Computed values

DFT (r2SCAN) predicts that ScHf3Ru4 in Pmmm, #47 has a reflection dip wavelength λ_dip of 460 nm and a reflectance R(λ_dip) of 44 %.

DFT (r2SCAN) predicts that AgMgScF6 in P-31c, #163 has an average Bader volume per Ag atom of 20.4 Å3, an average Bader volume per Mg atom of 4.5 Å3, an average Bader volume per Sc atom of 8.2 Å3 and an average Bader volume per F atom of 15.5 Å3.

DFT (r2SCAN) gives Ba2Ag2Au in Amm2, #38 an imaginary part of the interband dielectric function at 3 eV of 5.2 and an imaginary part of the interband dielectric function at 5 eV of 4.9.

r²SCAN+rVV10 gives SrSnS2 in P4/mmm a Sn–S nearest-neighbor distance of 2.95 angstrom and a Sr–S nearest-neighbor distance of 2.95 angstrom.